Simulation summary

Compound & Space group & Case & Method & Computed smallest direct gap [eV] \\
\hline
cesium lead bromide & R-3c & - & ωB97X & 6.660 \\
TiP$_{2}$O$_{6}$F$_{2}$ & P-3m1 & biaxial ε$_{∥}$ = +0.75%, (0001) plane & DD-RSH-CAM & 6.630 \\
Ca$_{2}$ICl$_{3}$ & Cm & - & DD-r2SCANH & 6.987 \\
HfPbGe$_{2}$O$_{8}$ & Cmmm & - & vdW-DF3-opt2 & 0.871 \\